Crystal  Symmetry  Functional  Remark  ΔH_f [eV/atom]
MoW3N4  Amm2  DFT (LDA)  doubtful: it includes the strain energy of another functional's geometry  -0.59